First-principles data

KRh2Sb2 (I4/mmm, tetragonal)
functional: r²SCAN+rVV10
density: 6.60 g/cm³
energy above competing phases: -19 meV/atom
cohesive energy: 4.16 eV/atom
states at Fermi level: 0.34 per eV per atom

SrSm2S2F4 (P-4m2)
functional: r²SCAN
density: 5.58 g/cm³

Pd2TiAl (P63/mmc, hexagonal)
functional: r²SCAN
density: 7.57 g/cm³
cohesive energy: 4.81 eV/atom
states at Fermi level: 0.74 per eV per atom

ZnBeS2 (I-42d)
functional: r²SCAN+rVV10
density: 3.45 g/cm³
energy above competing phases: 11 meV/atom
cohesive energy: 4.03 eV/atom

ThNi (Pnma, orthorhombic)
functional: r²SCAN+rVV10
density: 11.46 g/cm³
energy above competing phases: 5 meV/atom
cohesive energy: 6.05 eV/atom
states at Fermi level: 0.77 per eV per atom

ZnBeAlF7 (P21/m, monoclinic)
functional: r²SCAN
density: 3.42 g/cm³
cohesive energy: 4.84 eV/atom

Rb2MgSiTe4 (I-42m)
functional: r²SCAN
density: 4.29 g/cm³
energy above competing phases: -6 meV/atom
cohesive energy: 3.01 eV/atom

ordered LaBr1.5Cl1.5 (P-6, hexagonal)
functional: r²SCAN+D3
density: 4.54 g/cm³
energy above competing phases: -2 meV/atom

LiSi5BO12 (C2221, orthorhombic)
functional: r²SCAN
density: 1.58 g/cm³
energy above competing phases: 70 meV/atom
cohesive energy: 6.29 eV/atom

Y3Rh2ZnSn3 (P-62m, hexagonal)
functional: r²SCAN
density: 7.67 g/cm³
energy above competing phases: 69 meV/atom
cohesive energy: 4.61 eV/atom
states at Fermi level: 0.37 per eV per atom

HfCoGa5 (P4/mmm, tetragonal)
functional: PBE
density: 8.57 g/cm³
energy above competing phases: -2 meV/atom
cohesive energy: 3.85 eV/atom
states at Fermi level: 0.36 per eV per atom

LaNiIn2 (Cmcm, orthorhombic)
functional: r²SCAN
density: 7.80 g/cm³
energy above competing phases: 16 meV/atom
cohesive energy: 3.86 eV/atom
states at Fermi level: 0.60 per eV per atom

GaAl3O6 (R3)
functional: r²SCAN
density: 4.67 g/cm³
energy above competing phases: 10 meV/atom
cohesive energy: 6.05 eV/atom

Mg2AlTaO6 (R3, rhombohedral)
functional: r²SCAN
density: 5.74 g/cm³
energy above competing phases: 34 meV/atom
cohesive energy: 6.33 eV/atom

Au3Zn3Ga4 (Im-3m)
functional: r²SCAN+rVV10
density: 10.06 g/cm³
energy above competing phases: 37 meV/atom
cohesive energy: 3.02 eV/atom
states at Fermi level: 0.20 per eV per atom

BaBe4Si3 (P4/mmm, tetragonal)
functional: r²SCAN
density: 3.20 g/cm³
energy above competing phases: 233 meV/atom
cohesive energy: 3.84 eV/atom
states at Fermi level: 0.33 per eV per atom